Calculated properties

1. alpha-quartz SiO₂, platinum-on-silicon substitution (Pt_Si), global-minimum configuration found for each charge state: hybrid DFT (HSE06) (remark: the supercell may bias an open shell's anisotropy; not checked against measurements) lowest principal value of the elastic dipole (positive if it expands the crystal) (charge 0) -2.6 eV, middle principal value of the elastic dipole (positive if it expands the crystal) (charge 0) 3.9 eV, highest principal value of the elastic dipole (positive if it expands the crystal) (charge 0) 14.3 eV
2. argutite (GeO₂), tungsten-on-germanium substitution (W_Ge), global-minimum configuration found for each charge state: DFT (r2SCAN) (remark: the supercell may bias an open shell's anisotropy; not checked against measurements) lowest principal value of the elastic dipole (positive if it expands the crystal) (charge 0) 8.3 eV, middle principal value of the elastic dipole (positive if it expands the crystal) (charge 0) 11.1 eV, highest principal value of the elastic dipole (positive if it expands the crystal) (charge 0) 18.3 eV
3. β-Ga₂O₃ in C2/m, nitrogen-on-oxygen substitution (N_O), global-minimum configuration found for each charge state: DD-r2SCAN (remark: the supercell may bias an open shell's anisotropy; not checked against measurements) lowest principal value of the elastic dipole (positive if it expands the crystal) (charge 0) 0.5 eV, middle principal value of the elastic dipole (positive if it expands the crystal) (charge 0) 3.3 eV, highest principal value of the elastic dipole (positive if it expands the crystal) (charge 0) 4.1 eV
4. 4H-SiC in P6₃mc, hydrogen interstitial (Hᵢ), ground-state configuration along the migration path: DFT (r2SCAN) (remark: a rival form or path lies close; not checked against measurements) lowest principal value of the elastic dipole (positive if it expands the crystal) (charge +1, Fermi level at the valence band top) -0.1 eV, middle principal value of the elastic dipole (positive if it expands the crystal) (charge +1, Fermi level at the valence band top) 1.8 eV, highest principal value of the elastic dipole (positive if it expands the crystal) (charge +1, Fermi level at the valence band top) 7.2 eV
5. wurtzite GaN in P6₃mc, defect pair of a phosphorus-on-nitrogen substitution and a gallium vacancy defect (P_N–Vac_Ga), global-minimum configuration found for each charge state: DFT (r2SCAN) (remark: not checked against measurements) lowest principal value of the elastic dipole (positive if it expands the crystal) (charge -3, Fermi level at the valence band top) 9.2 eV, middle principal value of the elastic dipole (positive if it expands the crystal) (charge -3, Fermi level at the valence band top) 12.3 eV, highest principal value of the elastic dipole (positive if it expands the crystal) (charge -3, Fermi level at the valence band top) 21.7 eV
6. BN in F-43m, O on N's site next to O on N's site, in its lowest form at each charge: hybrid DFT (HSE06) (remark: the pair may not be bound; not checked against measurements) lowest principal value of the elastic dipole (positive if it expands the crystal) (charge +2, Fermi level at the valence band top) 2.9 eV, middle principal value of the elastic dipole (positive if it expands the crystal) (charge +2, Fermi level at the valence band top) 3.3 eV, highest principal value of the elastic dipole (positive if it expands the crystal) (charge +2, Fermi level at the valence band top) 3.9 eV
7. MgO in Fm-3m, Li on Mg's site next to a vacancy of O, in its lowest form at each charge: DFT (r2SCAN) (remark: not checked against measurements) lowest principal value of the elastic dipole (positive if it expands the crystal) (charge +1, Fermi level at the valence band top) 1.4 eV, middle principal value of the elastic dipole (positive if it expands the crystal) (charge +1, Fermi level at the valence band top) 3.7 eV, highest principal value of the elastic dipole (positive if it expands the crystal) (charge +1, Fermi level at the valence band top) 3.7 eV
8. L12 Al₃Sc, rhodium-on-scandium substitution (Rh_Sc): DFT-PBEsol (remark: not checked against measurements) lowest principal value of the elastic dipole (positive if it expands the crystal) -3.7 eV, middle principal value of the elastic dipole (positive if it expands the crystal) -3.7 eV, highest principal value of the elastic dipole (positive if it expands the crystal) 1.1 eV